First-principles data

AuCuGaAl (Cmme) by HSE06 hybrid DFT → calculated band gap 0.00 eV
Nb4Ti2Mo3 (P-3m1) by r2SCAN meta-GGA → DOS within ~0.2 eV of EF 1.145 states/eV per atom